DFT results

WSnS4 (P-3m1), on the lattice of WReS4 by vdW-DF-cx → density of states within about 0.4 eV of the Fermi energy 0.326 states/eV per atom
orthorhombic Co2NiRuSi8 (Cmmm, No. 65), (001) in-plane biaxial strain of +2%, no out-of-plane cell relaxation by DFT (LDA) → density of states within about 0.4 eV of the Fermi energy 0.370 states/eV per atom